Computed values

formula  symmetry  functional  DOS near E_F (about ±0.2 eV) [states/eV per atom]  direction-averaged Drude plasma frequency [eV]  direction-averaged ρλ [10⁻¹⁶ Ω m²]
Zr2CuB2  Cmmm  r2SCAN  0.451  4.271  13.19